First-principles data

1. PdNiSn₄ (P2₁/c), (010) surface, 3.5-Å-thick slab: HSE03 (remark: doubtful: it includes the strain energy of another functional's geometry) surface energy 0.76 J/m2
2. MgCd₂SSe₂ (Cmc2₁), (010) surface, 7.3-Å-thick slab: PBEsol+D3 (remark: doubtful: it includes the strain energy of another functional's geometry) surface energy 0.52 J/m2
3. PtCuGa₄ (P4/mmm), (101) surface, 6.7-Å-thick slab: DFT (r2SCAN) surface energy 0.95 J/m2
4. LaPt₂B₂C (I4/mmm), (100) surface, 9.6-Å-thick slab: DFT (r2SCAN) surface energy 1.80 J/m2
5. Hf₂IrSi₂ (Immm), (100) surface, 5.6-Å-thick slab: hybrid DFT (HSE06) (remark: doubtful: it includes the strain energy of another functional's geometry) surface energy 2.63 J/m2
6. NpAu2Si2 (I4/mmm), (100) surface, 8.3 Å film: DFT (r2SCAN) (remark: doubtful: it includes the strain energy of another functional's geometry) surface energy 1.14 J/m2
7. Pd₃Cu (P6₃/mmc), (0001) surface, 8.9-Å-thick slab: DFT-LDA surface energy 1.79 J/m2
8. ScAlGe (P4/nmm), (100) surface, 15.4-Å-thick slab: DFT-LDA (remark: doubtful: it includes the strain energy of another functional's geometry) surface energy 1.41 J/m2
9. Heusler MnRh₂Al, (110) surface, 4.2-Å-thick slab: r2SCAN+rVV10 surface energy 2.41 J/m2
10. Y₂Zr₂N₃ (C2/m), (001) surface, 5.5-Å-thick slab: LDA (VWN) (remark: doubtful: it includes the strain energy of another functional's geometry) surface energy 2.01 J/m2
11. Hf3Zn2In (P4/mmm), (101) surface, 11.7 Å film: DFT (PBEsol) surface energy 1.92 J/m2
12. TiGa (I4₁/amd), (001) surface, 4.8-Å-thick slab: SCAN+rVV10 (remark: doubtful: it includes the strain energy of another functional's geometry) surface energy 1.76 J/m2
13. Mg₈AuAl₂ (Immm), (001) surface, 7.1-Å-thick slab: hybrid DFT (HSE06) (remark: doubtful: it includes the strain energy of another functional's geometry) surface energy 0.80 J/m2
14. Ga₃NAsSb (Imm2), (010) surface, 3.9-Å-thick slab: hybrid DFT (HSE06) (remark: doubtful: it includes the strain energy of another functional's geometry) surface energy 0.30 J/m2
15. Ba₅CaMg₄ (P4/mmm), (101) surface, 4.2-Å-thick slab: DFT (r2SCAN) surface energy 0.52 J/m2
16. Fe₂CoNi₃ (P-3m1), (11-20) surface, 4.9-Å-thick slab: hybrid DFT (HSE06) (remark: doubtful: it includes the strain energy of another functional's geometry) surface energy 1.69 J/m2